Calculated properties

copper zirconium chloride (Cu2ZrCl6) (P-31m) by HSE06+D3 → formation energy from the elements -1.36 eV atom⁻¹
MnNi2Pt intermetallic (P4/mmm) by DFT-r2SCAN → formation energy from the elements -0.36 eV atom⁻¹
K2PtBi intermetallic (Amm2) by DFT-r2SCAN → formation energy from the elements -0.37 eV atom⁻¹
YbMgAg intermetallic (Pnma) by DFT-r2SCAN → formation energy from the elements -0.29 eV atom⁻¹
Sc(OH)2Br (Cc) by r2SCAN+rVV10 → formation energy from the elements -2.06 eV atom⁻¹
Th3P4-type Pa3As4 by DFT-PBEsol → formation energy from the elements -1.04 eV atom⁻¹
BaFe2O4 (barium monoferrite) (P-62c) by r2SCAN+U → formation energy from the elements -2.14 eV atom⁻¹
silver bismuth selenide (Ag3BiSe3) (R3c) by r2SCAN+D4 → formation energy from the elements -0.21 eV atom⁻¹